{"formula": "AlScGe2O7", "sg": "C2", "xc": "r2SCAN+rVV10", "E_form [eV per atom]": -2.65}
{"formula": "Si3C", "sg": "P-4m2", "case": "+1.6% biaxial strain in the (001) plane, other dimensions held", "xc": "GFN1-xTB (tight binding)", "near-Fermi-level density of states (DOS, window half-width ≈ 0.2 eV) [states/eV per atom]": 0.135, "energy difference ΔE with respect to the unstrained lattice [meV per atom]": 7.189, "average in-plane stress (tensile positive) [GPa]": 4.386}
{"formula": "Zr2Si", "sg": "P6_3/mmc", "xc": "DFT-r2SCAN", "remark": "doubtful", "room-temperature resistivity [μΩ cm]": 40.7, "observed": "Zr2Si (tetragonal, I4/mcm): resistivity = 49.4 μΩ cm"}
{"formula": "BaGe2O3", "sg": "Imma", "xc": "DSH", "theoretical E_gap [eV]": 2.73}